[PBE+D3(BJ)] InLiO [P4/mmm], -0.8% biaxial strain in the (110) plane: D(E) averaged from about 0.2 eV below to about 0.2 eV above E_F = 0.137 states/eV per atom
[DFT (LDA)] ZrPtSe4 [P-3m1], -1% uniaxial strain along [11-20]: D(E) averaged from about 0.2 eV below to about 0.2 eV above E_F = 0.172 states/eV per atom